Calculated properties

Formula	Space group	Case	Theory	Remark	Result
amorphous gallium zinc oxide with an atomic Ga:Zn ratio of 2:1	-	O atom (bonded to 2 Ga and 2 Zn; to 1 Ga and 2 Zn without the defect; 3.30 Å from the defect) at an O vacancy (charge 0; the missing O was bonded to 3 Ga; nearest metals Ga at 1.3 Å, Ga at 1.8 Å, Ga at 2.9 Å, Zn at 3.4 Å and Ga at 3.5 Å)	r2SCAN meta-GGA	not checked against measurements; a learned potential made the glass; includes a lasting rearrangement of the glass; with the core hole its sign may differ	ΔE_B(O 1s, initial state) with respect to the pristine-film O average -0.23 eV; initial-state O 1s core-level binding energy shift relative to the same atom in the defect-free structure 0.04 eV
a-InGaZnO (In:Ga:Zn = 5:1:6)	-	O atom (neighbours Zn at 1.94 Å (which has 4 O), Zn at 2.00 Å (4 O), In at 2.11 Å (4 O), In at 2.11 Å (6 O); 2.87 Å from the defect) at an O vacancy holding two H (charge 0; as two H on metals; the missing O was bonded to 1 In and 2 Zn; nearest metals Zn at 1.9 Å, In at 2.1 Å, Zn at 2.1 Å, Zn at 2.8 Å and Zn at 3.0 Å)	HSE06 on r2SCAN geometries	such values missed their lab check; a learned potential made the glass; includes a lasting rearrangement of the glass	¹⁷O quadrupole coupling constant (C_Q) -2.83 MHz; electric field gradient asymmetry parameter 0.65
coherent, periodic (111) multilayer of perovskite-phase BaTiO3 and BaSnO3	-	alternating 2 and 2 cation layers, zero-stress cell, space group R-3m, pseudocubic axes a ≤ b ≤ c, single domain, 0 K, constant strain	DFT (PBEsol)	the same calculation in r2SCAN+rVV10 missed its lab check	effective dielectric permittivity across the layers for a field swing of ±1 MV/cm 44.5; dielectric polarisation induced along the layer normal by a 1 MV cm⁻¹ field 3.85 μC/cm²; stored energy density at an out-of-plane field of 1 MV/cm 1.91 J/cm³
gaseous Al(OH)2Cl	-	-	ωB97X-D3(BJ)	-	dipole moment μ 1.82 D
the reaction AlH2Br* → AlH2* + Br* on Al-terminated D023-ZrAl3(110)	-	-	harmonic transition-state theory on RPBE//rev-vdW-DF2	-	base-10 logarithm of the forward reaction rate constant in s⁻¹ at 200 °C 9.8; base-10 logarithm of the forward reaction rate constant in s⁻¹ at 300 °C 10.4; base-10 logarithm of the forward reaction rate constant in s⁻¹ at 400 °C 10.7; lg(k_rev/s⁻¹) at 300 °C, site-normalised, unit coverages 10.8; log10 γ at 300 °C, γ = reaction probability per gas-surface collision 0.0
α-cristobalite SiO2(101) with 4.9 single silanols per nm²	-	band of the rock of CH3 bonded to Mo (mixed with the Mo-C stretch of CH3 bonded to Mo; the lower in wavenumber of 2 such; one mode per cell) at the reacting site after the step O-MoCl4* + AlMe3 → O-MoMeCl3* + AlMe2Cl (earlier: MoCl5 binds at O-H and loses Cl as HCl), 1.6 nm² cell	DFT (PBEsol)	not checked against measurements; the product may have lower forms	out-of-plane IR intensity per cell 3.8 km/mol
Tl-doped In2O3 (Ia-3, 4.8×10²⁰ cm⁻³, 1.56% of In sites substituted)	-	neutral dopant in a periodic supercell, site coordinated by 6 O, undoped r2SCAN lattice parameters, site symmetry 2, without SOC	r2SCAN meta-GGA	the same calculation in HSE06 missed its lab check; another form is close in energy, and other methods may prefer it; other states lie between the host-like edges	computed doping-induced change in the separation of the host-like conduction and valence band edges -0.039 eV
reaction Al(N(CH3)2)(dmap)* → Al(N(CH3)2)* + dmap* on Al-terminated NiAl(100)	-	dmap: 1-dimethylamino-2-propoxide	r2SCAN+rVV10//rev-vdW-DF2	this method puts whole depositions too far uphill	reaction energy at infinite separation of the adsorbed species 0.03 eV
t-phase HfO2 (space group P42/nmc) with 6.25 cation% La and 6.25 cation% Nb	-	-2% biaxial strain relative to the polar phase's (001) plane, lowest-energy orientation for this phase, one Hf28La2Nb2O64 SQS cell	HSE06 on r2SCAN+rVV10 geometries	not checked against measurements; the tetragonal cell is distorted, and is tetragonal only on average	ΔE_HOMO relative to the polar Pca2_1 film, aligned at the anions -0.20 eV; E_CBM − E_CBM(polar Pca21 film), aligned at the anions 0.08 eV
Si-terminated bare CoSi2(111) surface (outermost trilayer Si-Co-Si)	-	surface Co atom (bonded to 7 Si, and to Hf of the adsorbate; 0.6 Å below the adsorbate-free surface's top heavy atom; one of 3 alike) beside intact adsorbed HfCp(NMe2)3, areal coverage of 0.91 per square nanometer	r2SCAN ΔSCF on r2SCAN+rVV10 geometries	its lab check passed, but had no case like this; partly dissociated, with a bond stretched by over 18%; its calibration, in a metal, may not carry over	E_B(Co 2p3/2) (E_F = 0, calibrated to one experimental line) 778.40 eV
As vacancy near the pseudomorphic In0.5Al0.5As/In0.5Ga0.5As(001) interface	-	0.7 Å into the In0.5Ga0.5As from interface 1, at a site bonded to 1 Al + 1 Ga + 2 In	HSE06 hybrid DFT	one site in one model; one charge is only metastable; this method missed its lab check	ε_vert(+3→+2) − E_VBM(In0.5Ga0.5As) 0.51 eV; lattice relaxation energy following the vertical +3 → +2 transition 0.52 eV; configuration coordinate displacement ΔQ for the +3/+2 transition 9.8 amu^½ Å
single layer of Al2Te3 adopting an α-In2Se3-type lattice	-	in a form with sixfold metals and the middle anion off-centre, on its own relaxed lattice	DFT-LDA	not checked against measurements; the gap closes away from the polar form, so it's sensitive to the k-mesh	energy difference ΔE with respect to the polar phase -0.51 meV per 5-atom cell
SiH2I2 adsorbed on Si-terminated TaSi2(10-12) precovered with 6.5 I per nm²	-	1.53 nm² cell	rev-vdW-DF2	this method missed its lab check on clean surfaces; the surface itself rearranges; an adsorbed state may be short-lived; it may split as it lands; the search may have missed a lower arrangement of the layer; it binds differently on the clean surface	E_ads − E_ads(clean surface), positive if weaker 0.67 eV
adsorbate-free Pt(111)	-	N atom (bonded to 2 C and Hf, and to Pt of the surface; one of 2 alike) of intact adsorbed Hf(NMe2)4, areal coverage of 0.94 per square nanometer	r2SCAN ΔSCF on r2SCAN+rVV10 geometries	its lab check passed, but had no case like this	E_B(N 1s) (E_F = 0, calibrated to one experimental line) 397.94 eV
pristine (010) facet of β-phase Ga2O3	-	surface Ga atom (bonded to 3 O, and to O of the adsorbate; 0.1 Å below the adsorbate-free surface's top heavy atom) beside intact adsorbed EtOH, areal coverage of 0.73 per square nanometer	r2SCAN+rVV10	the surface is metastable, as it has a lower form	length of the shortest gallium–oxygen bond 1.77 angstrom; longest Ga–O bond length 1.86 angstrom; gallium–oxygen bond distance to the adsorbate 1.94 angstrom
molybdenum thermal ALD on Mo(111), precursor MoOCl4, second reactant O2, third reactant H2	-	doses: 10 Pa for 2 s then 100 Pa for 10 s then 100 Pa for 10 s, with 5 s purges	a mean-field microkinetic model on RPBE//rev-vdW-DF2 (worse than guessing on published processes)	this model missed its lab check; a real surface may go on oxidising; saturation is unsure, as dense layers rebuild the surface; etching; that may be false, as this functional puts deposition too far uphill	net Mo growth per cycle at 400 °C -5100 atoms/nm²
a-InGaZnO (In:Ga:Zn = 1:1:4)	-	O atom (neighbours Ga at 1.94 Å (which has 4 O), Ga at 1.94 Å (4 O), Zn at 2.06 Å (4 O), In at 2.25 Å (5 O); 3.15 Å from the defect) at an O vacancy holding two H (charge 0; as two H on metals; the missing O was bonded to 2 In and 2 Zn; nearest metals In at 2.0 Å, Zn at 2.1 Å, Zn at 2.2 Å, In at 2.9 Å and Ga at 3.1 Å)	r2SCAN ΔSCF	not checked against measurements; a learned potential made the glass	core-electron binding energy shift ΔCEBE of O 1s from the O mean in the defect-free film 0.60 eV
V_Ga close to the coherent Al0.25Ga0.75N/GaN(0001) heterointerface, Al0.25Ga0.75N strained to GaN	-	3.5 Å deep in Al0.25Ga0.75N, from interface 2 (N-polar (000-1) GaN against Al0.25Ga0.75N), 4-fold N coordinated	HSE06 hybrid DFT	one site in one model; this method missed its lab check	ε_vert(-1→-2) − E_VBM(GaN) 2.32 eV; lattice relaxation energy following the vertical -1 → -2 transition 0.62 eV; ε_vert(-2→-1) − E_VBM(GaN) 1.18 eV; lattice relaxation energy following the vertical -2 → -1 transition 0.52 eV; configuration coordinate displacement ΔQ for the -1/-2 transition 1.6 amu^½ Å
cassiterite (tin dioxide)	-	N_O, total magnetization (μB): 2 for q = +3, 1 for q = +2	HISS	it has rearranged away from the named sites; one charge is never the lowest (negative U); such values missed their lab check	reorganization energy in charge state +3, from the optimized geometry of charge state +2 1.65 eV; Huang–Rhys S of the final charge state +3 after a vertical transition at the geometry of charge state +2 48; 1D effective phonon energy ħΩ, charge +3, +3/+2 CCD 31 meV; reorganization energy in charge state +2, from the optimized geometry of charge state +3 1.79 eV; Huang–Rhys S of the final charge state +2 after a vertical transition at the geometry of charge state +3 49; 1D effective phonon energy ħΩ, charge +2, +3/+2 CCD 33 meV
P in place of Mo at the MoSi2(110) (tetragonal) / TaN(0001) (WC-type, N-terminated) coincidence interface	-	Γ = 1/0.71 atoms/nm², 4:9 interface supercell, twisted by 0.1°, TaN lattice strained 2.8% and 2.5%	DFT (PBEsol)	the same calculation in r2SCAN missed its lab check; an idealized interface, with no sites tried inside the TaN; the fracture surfaces are metastable	change in ideal work of separation per segregant atom, Rice-Wang thermodynamic model, segregant on the TaN fracture surface (negative if embrittling) -2.36 eV
NiSi2	Fm-3m	interstitial N, most stable site, N next to 2 Si and 1 Ni, N taken from NH3 with release of H2	r2SCAN meta-GGA	not checked against measurements	heat of solution without zero-point correction 2.53 eV; ZPE-corrected solution energy 2.12 eV
amorphous In-Zn oxide (In:Zn = 1:2)	-	O atom (of those within 4 Å) whose 1s level changes most at interstitial H (charge -1)	r2SCAN meta-GGA	such values missed their lab check; a learned potential made the glass; some sites may ionize in a larger cell; some sites aren't minima in HSE06; some sites include a lasting rearrangement of the glass; most sites probably have a lower form	average magnitude of C_Q = e²qQ/h for ¹⁷O over the 8 sites with a bonding environment of 1 In and 3 Zn 2.46 MHz
niobium nitride	No. 187	Cd_Nb, element-rich limits at μ_i = μ_i(pure element) or where a vacancy formation energy reaches zero, other compounds neglected	optB86b-vdW on r2SCAN geometries	not checked against measurements; a structure wasn't relaxed in its final electronic state	dissolution energy of Cd from bulk Cd (Nb-rich) 5.17 eV; dissolution energy of Cd from bulk Cd (N-rich) 2.50 eV
HfZrO4	Pc	N on O's site next to Y on Zr's site, polar orthorhombic phase, Hf and Zr in alternate (001) planes, charge 0, on the O site with 2 Hf at 2.04 to 2.13 Å and 1 Zr at 2.17 Å, atom: Hf with 6 O at 2.05 to 2.21 Å and 1 N at 2.14 Å, 2.1 Å from the defect	HSE06 ΔSCF on r2SCAN geometries	such values missed their lab check, which had only other elements; the frozen core may make Hf's shifts 10 to 20% too large	Hf 4f core-electron binding energy shift (ΔCEBE) relative to the pristine lattice -0.36 eV